Simulation summary

Calculations on AuGaTe<sub>2</sub> in P1, #1 with rVV10 (remark: without LO-TO splitting) yield a highest Γ-point phonon frequency of 219 cm⁻¹.

Calculations on lithium aluminum ditelluride in I4/mcm, #140 with r2SCAN yield a theoretical density of 4.357 g/cm³, a nearest-neighbor distance averaged over all atoms of 2.825 Å, a cell length a of 8.067 Å, a cell length c of 6.774 Å and an average Li-site bond length (10 nearest neighbors) of 3.413 Å.

Calculations on caesium hexafluoroosmate(V) in R-3, #148 (-3% axial strain in the [1-100] direction) with PBEsol+SOC yield a net magnetic moment μ of 0.4 μB/atom.

With r2SCAN, we obtain for stannite copper manganese tin sulfide (+1% isotropic strain within the (110) plane) a strain along the (110) plane normal of -0.822 %.